compound & space group & theory & average distance from Bi to its 14 nearest neighbors [Å] & average distance from Sb to its 14 nearest neighbors [Å] \\
\hline
V3Al3Bi2Sb & No. 5 & GGA-PBE & 3.089 & 3.074 \\